Computed values

Nb14MoGa (P4/mmm) / r2SCAN / Mo-site V_zz 1.46 ×10²¹ V/m² / Mo-site field-gradient asymmetry parameter 0.00 / Mo quadrupolar coupling constant C_Q (absolute value) 0.775 MHz / highest zero-field quadrupole resonance frequency of the Mo nuclei 0.233 MHz / Ga-site V_zz 0.00 ×10²¹ V/m²
TiAl3 (I4/mmm) / r2SCAN / optical absorption per unit volume of a small spherical particle in water between 400 and 700 nm 10 μm²/μm³ / optical absorption per unit volume of a small spherical particle in water between 700 and 1350 nm 4.0 μm²/μm³
CaNbF6 (C2/m) / r2SCAN / average spin moment m_s per Nb site including the moments it induces 1 μ_B
KTlGeSeS2 (P-1) / r2SCAN+rVV10 / mean Bader atomic volume of potassium 22.2 Å³ / mean Bader atomic volume of thallium 31.0 Å³ / mean Bader atomic volume of germanium 13.5 Å³ / mean Bader atomic volume of selenium 38.5 Å³ / mean Bader atomic volume of sulfur 31.9 Å³